Computed values

At the DFT (r2SCAN) level, Mg2SO (Cmmm) shows a mean distance from O to its 4 nearest neighbours of 2.012 Å.